First-principles data

Calculations on Ta2NbGe6 (space group C222) with PBE+rVV10L (remark: doubtful: it includes the strain energy of another functional's geometry) yield a mixing enthalpy with respect to P6222 TaGe2 and P6222 NbGe2 of -1.175 meV/atom.

Calculations on TaNb2Ge6 (space group C222) with WC (remark: doubtful: it includes the strain energy of another functional's geometry) yield a mixing enthalpy with respect to P6222 TaGe2 and P6222 NbGe2 of -1.411 meV/atom.